Computed values

strontium cobalt iridium arsenide SrCoIrAs2 (I-4m2) by r2SCAN -> log moment slope with log volume 1.11, hydrostatic bulk modulus 75.7 GPa